Simulation summary

ωB97M-V/C-PCM//B3LYP-D4 gives the oxidation of the Si–Si bond in the silicon cluster model Si(SiH₃)(OH)₂-SiH₃ by HO₂⁻ in aqueous solution (no further explicit waters, etchant at 1 mol/L, an alternative to the lowest path found, multistep oxidation) (remark: this method missed its lab check; with so few waters the barrier may be far off) a free energy of activation ΔG_act (25 °C, max. rise from reactants or any prior minimum) of 35.9 kJ/mol.
HSE06 on r2SCAN geometries predicts that an O atom (bonded to 2 Ga and 1 Zn at 1.82 to 1.93 Å) in gallium zinc oxide (amorphous, 1 Ga per 2 Zn) (quenched structure 6, no defects) (remark: such values missed their lab check; a learned potential made the glass) has a ¹⁷O NMR quadrupolar coupling parameter C_Q of 5.44 MHz.
r2SCAN+rVV10 predicts that a short-circuited MoSi₂(110)/wurtzite Al₀.₈₆Sc₀.₁₄N(0001)/MoSi₂(110) capacitor (8 cation planes thick, ordered alloy with zigzag chains of the rarer cation, tetragonal MoSi2 strained to fit the film, abrupt single-domain model) (remark: not checked against measurements; the electrode is strained by up to 7.5%; an electrode reconstructed) has a polarization along the film normal for the mid-film geometry at zero electric field, with respect to the layered hexagonal structure of 124.7 μC cm⁻², a D-field in the middle of the film of 125.4 μC cm⁻² and an out-of-plane strain ε_zz in the middle of the film (vs. bulk at the same in-plane lattice constants) of 0.2 %.
r2SCAN+rVV10 on r2SCAN geometries gives an extra La atom in densified amorphous SiO₂ (charge state 0, averaged over the lowest-energy site in each cell) (remark: not checked against measurements; the glass is a bond-switching model) a solution energy relative to bulk La of -0.19 eV and an E_sol vs. isolated La atom of -4.40 eV.
HSE06 predicts that Hg_Sn in rutile SnO₂ (charge +1, spin 1/2, about C2h symmetry, nucleus: O with 1 Hg at 2.05 Å and 2 Sn at 2.09 to 2.13 Å, 2.65 Å from the atom with the most spin, mean of 2 alike) has a principal component of A(¹⁷O) with the smallest absolute value of 0.49 MHz, a ¹⁷O A-tensor eigenvalue of intermediate magnitude of 0.77 MHz, a ¹⁷O principal hyperfine coupling constant (largest in magnitude) of -23.4 MHz and a core-polarization contribution to the ¹⁷O isotropic hyperfine coupling constant of 6.46 MHz.
r2SCAN on HSE06 geometries predicts that the Mg_Zr-Hf_Zr complex in m-ZrO₂ (charge -1, spin 1/2, about C1 symmetry, nucleus: Zr with 7 O at 2.03 to 2.25 Å, 2.2 Å from the atom with the most spin) (remark: this charge is never the stable one) has a quadrupolar coupling constant of ⁹¹Zr of 15.1 MHz and a N↑ − N↓ in the atom's Voronoi cell of -0.014 electrons.
RPBE on rescaled rev-vdW-DF2 geometries predicts that S ingress at the Si-terminated (112) face of WSi₂ (tetragonal) (S areal density 1.2 nm⁻², from the energetically preferred site in the top 2.15 Å to that 2.15–4.3 Å below the surface) (remark: not checked against measurements; metastable, as a structure with a displaced host atom lies over 1 eV lower; a lower route may have been missed; the saddle leads to a state with a displaced host atom; not the effective barrier, as the route passes a lower minimum that would trap the atom) has an energy of the saddle point relative to the starting site, without zero-point energy of 2.11 eV.
RPBE//rev-vdW-DF2 gives CH₃CO* → CH₃C* + O* on Ir(100) (remark: not checked against measurements) a ΔE of reaction with adsorbates at infinite separation of -0.12 eV.